{"compound": "half-Heusler MgCuSn", "system": "r²SCAN geometry", "method": "LAK + Boltzmann transport with a constant relaxation time", "remark": "the same calculation in r2SCAN missed its lab check on Hall coefficients for a constant mean free path", "ordinary RH (295 K, B → 0) [×10⁻¹⁰ m³/C]": 1.66}